| formula | space group | system | theory | calculated E_gap [eV] |
|---|---|---|---|---|
| monoclinic KCl₂ | C2/m, No. 12 | - | hybrid DFT (HSE06) | 4.4 |
| Zr4CN | I41md | (110) surface, 10.8 Å film | hybrid DFT (HSE06) | 0.0 |
| monoclinic Ag₄Hg₂Sn₂Se₇S | Pm, No. 6 | - | hybrid DFT (HSE06) | 0.5 |
| Cs2AuH5 | I4mm | (100) surface, 6.2 Å film | DFT (PBEsol) | 1.8 |